| Crystal | Symmetry | System | Method | Result |
|---|---|---|---|---|
| monoclinic ordered W0.5Mo0.5O3 | Pm, #6 | -2.4% uniaxial strain along [010] | rVV10 | energy relative to the unstrained cell 5.329 meV/atom; uniaxial stress, positive in tension -5.338 GPa |
| beta-quartz SiO2 | - | -3% biaxial strain in the (0001) plane | non-SCC DFTB (tight binding) | energy relative to the unstrained cell 10.06 meV/atom; mean in-plane stress, positive in tension -4.099 GPa |
| tetragonal InSc2YN4 | I-4m2, #119 | -1% uniaxial strain along [110] | DFT (PBEsol) | energy relative to the unstrained cell 1.291 meV/atom; uniaxial stress, positive in tension -3.197 GPa |
| rhombohedral ordered Hg0.5Zn0.5S0.5Se0.5 | R3m, #160 | +1% uniaxial strain along [0001] | Stillinger-Weber (force field) | energy relative to the unstrained cell 0.667 meV/atom; uniaxial stress, positive in tension 0.891 GPa |